| Formula | Symmetry | Case | Functional | Remark | Result |
|---|---|---|---|---|---|
| HoRh4B4 | P42/nmc | - | r2SCAN | - | permittivity at 633 nm (ε1) -0.39 |
| Ca2Ir2Al | Immm | - | r2SCAN | - | quadrupole coupling size (Ir) 682 MHz; highest NQR line (Ir) 345 MHz |
| Y5Ta2C7 | Cmmm | - | r2SCAN | - | energy above hull 23 meV/atom; cohesive energy 6.95 eV/atom; states at Fermi level 0.26 per eV per atom; unenhanced Sommerfeld coefficient 8.5 mJ/(mol K²); density 6.93 g/cm³; formation energy with spin-orbit coupling -0.534 eV/atom |
| FK5O13Si4Y2 | P2_1/m, monoclinic | barium-for-potassium substitution, Wyckoff site 2e at 0.3, 0.25, 0.49, growth conditions giving the lowest defect formation energy | r²SCAN with HSE06 band edges | further charges may be stable | formation energy with Fermi level in mid gap -0.67 eV |